Computed values

Crystal	Space group	Case	Method	Remark	Binding energy to the dislocation (positive if they attract, charge +1) [eV]
SiC	P63mc	P on Si's site at the Si core of the basal 30° Shockley partial, 4H polytype, Burgers vector 1/3⟨1-100⟩, line along ⟨11-20⟩, glide plane (0001), core structure: glide set, with its core atoms paired along the line, one defect per 12.3 Å of line	HSE06 on r2SCAN geometries	the same calculation in r2SCAN missed its lab check in Si	0.73